First-principles data

| crystal | symmetry | method | result |
|---|---|---|---|
| tetragonal FeMoO4 (iron(II) molybdate) | #109 | r²SCAN+U | largest altermagnetic splitting between spin-up and spin-down bands 0.69 eV; mean altermagnetic band splitting 0.124 eV; E(lowest non-altermagnetic order) − E(lowest altermagnetic order) 5.4 meV per magnetic atom |
| monoclinic FeTiO3 (ferrous titanate) | #9 | r²SCAN+U | largest altermagnetic splitting between spin-up and spin-down bands 0.07 eV; mean altermagnetic band splitting 0.019 eV; E(lowest non-altermagnetic order) − E(lowest altermagnetic order) 1.5 meV per magnetic atom |
| CuMnSeI | Cc | r²SCAN | largest altermagnetic splitting between spin-up and spin-down bands 0.23 eV; mean altermagnetic band splitting 0.044 eV; E(lowest non-altermagnetic order) − E(lowest altermagnetic order) 6.6 meV per magnetic atom |
| rhombohedral VTiO3 | #161 | r²SCAN+U | largest altermagnetic splitting between spin-up and spin-down bands 0.13 eV; E(lowest non-altermagnetic order) − E(lowest altermagnetic order) 16.4 meV per magnetic atom |
| orthorhombic CrFeI2F2 | #53 | r²SCAN+U | largest altermagnetic splitting between spin-up and spin-down bands 0.36 eV; mean altermagnetic band splitting 0.137 eV; E(lowest non-altermagnetic order) − E(lowest altermagnetic order) 4.3 meV per magnetic atom |
| orthorhombic perovskite sodium manganese trifluoride | - | r²SCAN+U+rVV10 | largest altermagnetic splitting between spin-up and spin-down bands 0.02 eV; mean altermagnetic band splitting 0.002 eV; E(lowest non-altermagnetic order) − E(lowest altermagnetic order) 3.5 meV per magnetic atom |
| monoclinic double perovskite FeMnLa2O6 | - | r²SCAN+U | largest altermagnetic splitting between spin-up and spin-down bands 0.14 eV; mean altermagnetic band splitting 0.054 eV; E(lowest non-altermagnetic order) − E(lowest altermagnetic order) 3.1 meV per magnetic atom |
| tetragonal CrF4 (chromium tetrafluoride) | #109 | r²SCAN+U | largest altermagnetic splitting between spin-up and spin-down bands 0.10 eV; mean altermagnetic band splitting 0.024 eV; E(lowest non-altermagnetic order) − E(lowest altermagnetic order) 5.9 meV per magnetic atom |
| LiRuO3 | R3c | r²SCAN | largest altermagnetic splitting between spin-up and spin-down bands 0.27 eV; mean altermagnetic band splitting 0.059 eV; E(lowest non-altermagnetic order) − E(lowest altermagnetic order) 58.5 meV per magnetic atom |
| tetragonal Mn2TiK4As4 | #121 | r²SCAN+rVV10 | largest altermagnetic splitting between spin-up and spin-down bands 0.98 eV; mean altermagnetic band splitting 0.383 eV; E(lowest non-altermagnetic order) − E(lowest altermagnetic order) 1.0 meV per magnetic atom |
| orthorhombic RuRbIO6 | #74 | r²SCAN | largest altermagnetic splitting between spin-up and spin-down bands 0.26 eV; mean altermagnetic band splitting 0.038 eV; E(lowest non-altermagnetic order) − E(lowest altermagnetic order) 2.8 meV per magnetic atom |
| tetragonal CoNiLiF6 | #102 | r²SCAN | largest altermagnetic splitting between spin-up and spin-down bands 0.22 eV; mean altermagnetic band splitting 0.031 eV; E(lowest non-altermagnetic order) − E(lowest altermagnetic order) 6.0 meV per magnetic atom |
| orthorhombic PtNi2O4 | #65 | r²SCAN+U | largest altermagnetic splitting between spin-up and spin-down bands 0.78 eV; mean altermagnetic band splitting 0.080 eV; E(lowest non-altermagnetic order) − E(lowest altermagnetic order) 1.1 meV per magnetic atom |
| TaMo2O6 | P42nm | r²SCAN+U | largest altermagnetic splitting between spin-up and spin-down bands 0.33 eV; mean altermagnetic band splitting 0.077 eV; E(lowest non-altermagnetic order) − E(lowest altermagnetic order) 1.9 meV per magnetic atom |
| tetragonal TcNbO4 | #109 | r²SCAN | largest altermagnetic splitting between spin-up and spin-down bands 0.44 eV; mean altermagnetic band splitting 0.090 eV |
| NiMnF4 | I41md | r²SCAN+U | largest altermagnetic splitting between spin-up and spin-down bands 0.16 eV; mean altermagnetic band splitting 0.051 eV; E(lowest non-altermagnetic order) − E(lowest altermagnetic order) 7.5 meV per magnetic atom |
| tetragonal ReNbO4 | #109 | r²SCAN | largest altermagnetic splitting between spin-up and spin-down bands 0.74 eV; mean altermagnetic band splitting 0.220 eV; E(lowest non-altermagnetic order) − E(lowest altermagnetic order) 20.6 meV per magnetic atom |
| tetragonal NiTeO4 | #109 | r²SCAN+U | largest altermagnetic splitting between spin-up and spin-down bands 0.56 eV; mean altermagnetic band splitting 0.114 eV; E(lowest non-altermagnetic order) − E(lowest altermagnetic order) 0.4 meV per magnetic atom |
| FeMoO(PO4) | C2/c | r²SCAN+U | largest altermagnetic splitting between spin-up and spin-down bands 0.65 eV; mean altermagnetic band splitting 0.133 eV |
| monoclinic ReCsCl4 | #15 | r²SCAN+rVV10 | largest altermagnetic splitting between spin-up and spin-down bands 0.25 eV; mean altermagnetic band splitting 0.059 eV; E(lowest non-altermagnetic order) − E(lowest altermagnetic order) 0.9 meV per magnetic atom |
| monoclinic CoBeNa2O4 | #7 | r²SCAN | largest altermagnetic splitting between spin-up and spin-down bands 0.15 eV; mean altermagnetic band splitting 0.027 eV; E(lowest non-altermagnetic order) − E(lowest altermagnetic order) 2.5 meV per magnetic atom |
| tetragonal CoKO2 | #122 | r²SCAN | largest altermagnetic splitting between spin-up and spin-down bands 0.05 eV; E(lowest non-altermagnetic order) − E(lowest altermagnetic order) 144.3 meV per magnetic atom |
| monoclinic PdFe2Li3F12 | #14 | r²SCAN+U | largest altermagnetic splitting between spin-up and spin-down bands 0.14 eV; mean altermagnetic band splitting 0.026 eV; E(lowest non-altermagnetic order) − E(lowest altermagnetic order) -0.1 meV per magnetic atom |
| monoclinic CoNiLiF5 | #15 | r²SCAN+U | largest altermagnetic splitting between spin-up and spin-down bands 0.16 eV; mean altermagnetic band splitting 0.030 eV; E(lowest non-altermagnetic order) − E(lowest altermagnetic order) 2.1 meV per magnetic atom |
| tetragonal Mn2OCl2 | #139 | r²SCAN+U+rVV10 | largest altermagnetic splitting between spin-up and spin-down bands 1.71 eV; mean altermagnetic band splitting 0.558 eV; E(lowest non-altermagnetic order) − E(lowest altermagnetic order) 0.1 meV per magnetic atom |
| MnFeF4 | I41md | r²SCAN+U | largest altermagnetic splitting between spin-up and spin-down bands 0.31 eV; mean altermagnetic band splitting 0.064 eV; E(lowest non-altermagnetic order) − E(lowest altermagnetic order) 7.4 meV per magnetic atom |
| Ba2Fe2O5 | C2 | r²SCAN+rVV10 | largest altermagnetic splitting between spin-up and spin-down bands 0.24 eV; mean altermagnetic band splitting 0.063 eV; E(lowest non-altermagnetic order) − E(lowest altermagnetic order) 3.4 meV per magnetic atom |
| NiCl2 | P63mc | r²SCAN+U | largest altermagnetic splitting between spin-up and spin-down bands 0.12 eV; E(lowest non-altermagnetic order) − E(lowest altermagnetic order) 0.2 meV per magnetic atom |
| orthorhombic FeKBr3 | #62 | r²SCAN+U+rVV10 | largest altermagnetic splitting between spin-up and spin-down bands 0.07 eV; mean altermagnetic band splitting 0.006 eV; E(lowest non-altermagnetic order) − E(lowest altermagnetic order) 0.1 meV per magnetic atom |
| RbAgCuF6 | C2/c | r²SCAN | largest altermagnetic splitting between spin-up and spin-down bands 0.13 eV; mean altermagnetic band splitting 0.031 eV; E(lowest non-altermagnetic order) − E(lowest altermagnetic order) 10.4 meV per magnetic atom |
| monoclinic VCuCsF6 | #15 | r²SCAN+U | largest altermagnetic splitting between spin-up and spin-down bands 0.28 eV; mean altermagnetic band splitting 0.037 eV; E(lowest non-altermagnetic order) − E(lowest altermagnetic order) 4.4 meV per magnetic atom |
| orthorhombic MnCuLiSe2 | #43 | r²SCAN | largest altermagnetic splitting between spin-up and spin-down bands 0.33 eV; mean altermagnetic band splitting 0.074 eV; E(lowest non-altermagnetic order) − E(lowest altermagnetic order) 43.7 meV per magnetic atom |